DFT results

Q: What does r2SCAN give for hexagonal RaCa₂Y₆O₁₂ (space group #174)?
A: The shear modulus is 65 GPa and the Young's modulus is 166 GPa.

Q: What does r2SCAN give for Y5Ni2Bi (space group I4/mcm)?
A: The shear modulus is 22 GPa and the Young's modulus is 59 GPa.

Task: estimate the r²SCAN+rVV10 result for In2SbP (space group I-42d).
Answer: shear modulus 28 GPa and Young's modulus 71 GPa

Task: estimate the r²SCAN+U result for monoclinic CaV₂O₄ (space group #14).
Answer: shear modulus 101 GPa and Young's modulus 257 GPa

Q: What does r2SCAN give for orthorhombic lithium dihydrogen phosphite (space group #33)?
A: The shear modulus is 16 GPa and the Young's modulus is 41 GPa.

Q: What does PBEsol give for trigonal LiBa₂Sn₆ (space group #164)?
A: The shear modulus is 19 GPa and the Young's modulus is 48 GPa.

When GeS2 (amorphous) is measured, the shear modulus is 6.06 GPa (glass, listed for glass transition range) and the Young's modulus is 20 GPa.
Q: What does r2SCAN give for orthorhombic germanium disulfide (space group #43)?
A: The shear modulus is 9 GPa and the Young's modulus is 22 GPa.

Task: estimate the r²SCAN+rVV10 result for hexagonal Sr₃SbN (space group #194).
Answer: shear modulus 35 GPa and Young's modulus 83 GPa